DFT results

Mg6ZnBeS8 (space group Amm2, orthorhombic) by LDA (remark: doubtful: it includes the strain energy of another functional's geometry) → ΔH_mix relative to BeMg3S4 (I-42m) and ZnMg3S4 (I-42m) 3.678 meV per atom